With DFT-PBE, we obtain for Rh$_{5}$PtB$_{6}$ (R32, #155) (-1% biaxial strain in the (0001) plane) (remark: doubtful) an electronic DOS in a window of about ±0.4 eV centered on the Fermi energy of 0.239 states/eV per atom. With DFT-r2SCAN, we obtain for WSnSe4 (Pmn21) (at 1 GPa) an electronic DOS in a window of about ±0.4 eV centered on the Fermi energy of 0.373 states/eV per atom.